Simulation summary

With PET-OMat-S (machine-learned potential), we obtain for MnAu2 (I4/mmm) (+2.4% biaxial strain in the (001) plane) a volume of 17.2 A^3/atom.
Calculations on NaLaAl2As2 (#6) with PET-OMAD-S (machine-learned potential) yield a volume of 23.9 A^3/atom.